## monoclinic PdCaSe2O6 (space group No. 15)
PBEsol results
remark: doubtful
electron effective mass: 4.19 m_e

## triclinic AuAg2K3As2 (space group No. 1)
r2SCAN results
electron effective mass: 0.27 m_e